Simulation summary

We ran HSE06 hybrid DFT on intermetallic IrNiFe2Ag3 [Cm] and found that its density of states within about 0.2 eV of the Fermi level is 0.300 states/eV per atom, its spin polarisation near the Fermi level is -24.59 % and its largest spin moment on one atom is 3.533 μB.
We ran HSE12s on Sc2Pt6B [Fm-3m] and found that its density of states within about 0.2 eV of the Fermi level is 0.538 states/eV per atom.
We ran HSE06 hybrid DFT on Zr2BAs [Cmcm] and found that its density of states within about 0.2 eV of the Fermi level is 0.280 states/eV per atom, its shear modulus (Hill average) is 94.91 GPa, its Young's modulus (Hill average) is 230.2 GPa, its Poisson's ratio (Hill average) is 0.213, its longitudinal speed of sound in a polycrystal is 6.237 km/s and its transverse speed of sound in a polycrystal is 3.768 km/s.
We ran r2SCAN+rVV10 on MgGeSi2N4 [I-4] and found that its density of states within about 0.2 eV of the Fermi level is 0.055 states/eV per atom.
We ran r2SCAN meta-GGA on intermetallic Ta2W3Mo2 [R-3m] (+2% biaxial strain in the (0001) plane, other dimensions held) and found that its density of states within about 0.2 eV of the Fermi level is 0.397 states/eV per atom, its energy relative to the unstrained cell is 23.99 meV/atom and its mean in-plane stress, positive in tension is 11.24 GPa.
When Mg3LiCu2 [P4/mmm] is calculated with OFR2, the density of states within about 0.2 eV of the Fermi level is 0.338 states/eV per atom.
We ran DFT-LDA on intermetallic AlW8 [I4/mmm] and found that its density of states within about 0.2 eV of the Fermi level is 0.519 states/eV per atom.
We ran GGA-PBEsol on intermetallic RhPt2Cu4Ni [I4/mmm] (-1.5% biaxial strain in the (001) plane) and found that its density of states within about 0.2 eV of the Fermi level is 1.349 states/eV per atom, its energy relative to the unstrained cell is 3.404 meV/atom and its mean in-plane stress, positive in tension is -2.833 GPa.
We ran SOGGA on vanadium tungsten oxide (VWO2) [R-3m] and found that its density of states within about 0.2 eV of the Fermi level is 0.605 states/eV per atom and its mean Fermi velocity is 3.510 10⁵ m/s.
When lanthanum zirconium phosphide (LaZrP2) [R-3m] is calculated with r2SCAN meta-GGA, the density of states within about 0.2 eV of the Fermi level is 0.390 states/eV per atom and the mean Fermi velocity is 6.121 10⁵ m/s.
We ran vdW-DF2 on intermetallic CoSn2 [I4/mcm] (-0.8% biaxial strain in the (100) plane) and found that its density of states within about 0.2 eV of the Fermi level is 0.692 states/eV per atom, its energy relative to the unstrained cell is 1.141 meV/atom and its mean in-plane stress, positive in tension is -1.169 GPa.
When SnGeTe3 [P-31m] is calculated with rev-vdW-DF2, the density of states within about 0.2 eV of the Fermi level is 0.399 states/eV per atom.
We ran HISS+SOC on Pt2AgAuGa4 [Pm] (+2% biaxial strain in the (010) plane, other dimensions held) and found that its density of states within about 0.2 eV of the Fermi level is 0.209 states/eV per atom.
We ran r2SCAN meta-GGA on La2Pt3Ag3 [Amm2] (+1.2% biaxial strain in the (001) plane) and found that its density of states within about 0.2 eV of the Fermi level is 0.465 states/eV per atom, its energy relative to the unstrained cell is 2.614 meV/atom and its mean in-plane stress, positive in tension is 1.641 GPa.
We ran r2SCAN meta-GGA on CoPt5 [Amm2] and found that its density of states within about 0.2 eV of the Fermi level is 0.965 states/eV per atom, its spin polarisation near the Fermi level is -16.97 % and its largest spin moment on one atom is 2.336 μB.
When intermetallic Co2NiCuAl4 [Pmm2] is calculated with WC, the density of states within about 0.2 eV of the Fermi level is 0.387 states/eV per atom.